Computed values

MnSe (manganese(II) selenide) (R-3m, no. 166) by PBEsol => magnetic moment 0.00 μB per atom
MnSiO$_3$ (manganese metasilicate) (R-3, no. 148), biaxially strained by +0.8% in the (0001) plane by PBEsol => magnetic moment 0.00 μB per atom